{"formula": "CaPdAl2Si", "sg": "Fmm2", "xc": "DFT-HSE06", "cell volume per atom [Å3/atom]": 19}
{"formula": "monoclinic YLuSb2O8", "sg": "C2", "xc": "DFT-HSE06", "cell volume per atom [Å3/atom]": 12}
{"formula": "rhombohedral Fe2Co3Ni2", "sg": "R3m", "xc": "EAM (force field)", "cell volume per atom [Å3/atom]": 11}
{"formula": "monoclinic Ti2Pt6Cu3Ag", "sg": "Cm", "xc": "PET-OMAD-S (machine-learned potential)", "cell volume per atom [Å3/atom]": 14}
{"formula": "Ti3Ru3IrPt2Sn3", "sg": "Imm2", "xc": "DFT-PBEsol", "cell volume per atom [Å3/atom]": 16}
{"formula": "orthorhombic Zn7S3Se4", "sg": "Imm2", "xc": "MACE-MPA-0 (machine-learned potential)", "cell volume per atom [Å3/atom]": 22}
{"formula": "Mg4CdGeS4Te2", "sg": "Cm", "xc": "DFT-PBEsol", "cell volume per atom [Å3/atom]": 21}
{"formula": "La4SbTe2Se", "sg": "P2/m", "xc": "DFT-r2SCAN", "cell volume per atom [Å3/atom]": 33}
{"formula": "tetragonal Ta3VPd4", "sg": "I4mm", "xc": "PET-OMat-S (machine-learned potential)", "cell volume per atom [Å3/atom]": 16}
{"formula": "hexagonal Co5Cu", "sg": "P-6m2", "xc": "MEAM (force field)", "cell volume per atom [Å3/atom]": 11}
{"formula": "hexagonal SiCo3Ge2", "sg": "P6/mmm", "xc": "DFT-r2SCAN", "cell volume per atom [Å3/atom]": 13}
{"formula": "monoclinic TlGeF2Br", "sg": "P2_1/m", "xc": "DFT (LDA)", "cell volume per atom [Å3/atom]": 22}
{"formula": "orthorhombic LaPt2Au2", "sg": "Immm", "xc": "DFT-r2SCAN", "cell volume per atom [Å3/atom]": 20}
{"formula": "orthorhombic ordered PtIn0.75Ga0.25", "sg": "Fmmm", "xc": "PET-OMAD-S (machine-learned potential)", "remark": "doubtful: it relaxed to a cell whose proportions differ from the given one's by over 8%", "cell volume per atom [Å3/atom]": 17}
{"formula": "tetragonal RhNi3", "sg": "I4/mmm", "xc": "DFT-PBEsol", "cell volume per atom [Å3/atom]": 11}
{"formula": "monoclinic Mg6Pt5Ag", "sg": "P2/m", "xc": "DFT-PBEsol", "cell volume per atom [Å3/atom]": 16}